Computed values

At the rev-vdW-DF2//r2SCAN+rVV10 level, the etch step (*O)2SiF2 + HBr(g) → (*O)SiBrF2 + *OH (HBr breaking the Si-O back bond; once the site has reacted with 1 HF) on hydroxylated α-cristobalite SiO$_{2}$(101) (4.9 OH/nm², single silanols) (1.63 nm² cell) (remark: r2SCAN+rVV10 missed its lab check on barriers) shows an E$_{act}$ (adsorbed reactants → TS) of 1.45 eV, a saddle-point energy relative to the separated-reactant asymptote of 1.05 eV and an E$_{a}$ (reverse) of 0.80 eV.

According to rev-vdW-DF2//r2SCAN+rVV10, the reaction H2S(g) → SH* + H* (dissociative adsorption) at two bonded surface atoms (bare Ge and bare Ge) on H-terminated Ge(110) except at the reaction site (1.36 nm² cell) (remark: r2SCAN+rVV10 missed its lab check on barriers) has a barrier height referenced to the adsorbed state of 0.51 eV, a ΔE$_{TS}$ with reactants at infinite separation as reference of -0.11 eV and an energy barrier of the reverse step of 1.34 eV.

According to HSE06-D3(BJ)//r2SCAN+rVV10, the etch step (*Si)3SiBr + HF(g) → (*Si)3SiF + HBr(g) (HF replacing Br) on Br-Si(111) surface with each top Si atom singly terminated (1.15 nm² cell) (remark: r2SCAN+rVV10 missed its lab check on barriers; a higher saddle may lie on the way) has an E$_{act}$ (adsorbed reactants → TS) of 1.89 eV, a saddle-point energy relative to the separated-reactant asymptote of 1.72 eV and a backward activation energy E$_{a}$,b (adsorbed products as reference) of 1.96 eV.

According to rev-vdW-DF2//r2SCAN+rVV10, the reaction PH3(g) → PH2* + H* (dissociative adsorption) at the two atoms of one dimer (bare Si and bare Si) on Si$_{0.5}$Ge$_{0.5}$ (001) surface, 2×1 reconstruction, no adsorbates (2.46 nm² cell) (remark: r2SCAN+rVV10 missed its lab check on barriers; one random arrangement of the alloy) has a barrier height referenced to the adsorbed state of 0.84 eV, a ΔE$_{TS}$ with reactants at infinite separation as reference of -0.35 eV and an energy barrier of the reverse step of 1.69 eV.

At the r2SCAN+rVV10 level, the reaction C4H11O3Si* + H* → C4H10 + H2O3Si* at a full inhibitor layer of butyltrihydroxysilane (bound by Si(nBu)(OH)3 + NH2* → SiC4H11O3* + NH3; 3.4 per nm²) on amorphous Si$_{3}$N$_{4}$ film surface with NH$_{2}$ and NH site densities of 4.3 and 4.3 nm⁻², respectively (1.16 nm² cell) (remark: this method missed its lab check on layers' densities and losses; its edge-sharing tetrahedra may be unusually reactive; one patch of a glass that a learned potential made; the slab has a lower form) shows a kinetic barrier of 3.05 eV, a heat of reaction at the DFT energy level (ΔE), to adsorbed products of -0.22 eV, a ΔE$_{rxn}$ (separated products) of 0.07 eV and a by-product desorption energy of 0.29 eV.

According to r2SCAN+rVV10, the reaction tBuCOOH → O2CtBu* + H* (by O-H scission; tBuCOOH = pivalic acid) on amorphous Al2O3 with 7.2 OH per nm² (1.11 nm² cell) (remark: this method missed its lab check on barriers; includes a surface proton's move; one patch of a glass that a learned potential made; the slab has a lower form) has a surface reaction barrier starting from the adsorbed state of 0.34 eV.

At the RPBE//r2SCAN+rVV10 level, the etch step *HfF5 + *O + HF(g) + H2O(g) → *HfF5-F + *O-H + H2O(g) (HF splitting its H-F bond over HfF5 and O, with H2O as the proton's relay) on fluorinated m-HfO$_{2}$($\bar{1}$11), F areal density 18.3 × 10¹⁴ cm⁻² (1.31 nm² cell) (remark: not checked against measurements; a barrierless path may exist; a higher saddle may lie on the way; other bonds change too; the saddle covers only a later part of the step; the saddle may be that of another motion; the surface is metastable, as it has a lower form) shows a reaction barrier with respect to the path's starting point of 1.58 eV, a saddle-point energy relative to the separated reactants of 0.68 eV and an E$_{a}$,overall (largest rise from any state to a later one, incl. desorption) of 1.77 eV.

According to rev-vdW-DF2//r2SCAN+rVV10, the etch step (*Cl)2(*O)(*OH)TiCl2 → the surface without it + TiCl4(g) (TiCl4 leaving; once the site has reacted with 4 HCl) on bare anatase TiO2(101) (1.16 nm² cell) (remark: not checked against measurements; the saddle covers only part of the step; the saddle may be that of another motion) has a forward activation energy of 0.93 eV, a transition-state energy relative to the adsorbed products of 0.05 eV and an E$_{a}$,overall (largest rise from any state to a later one, incl. desorption) of 1.38 eV.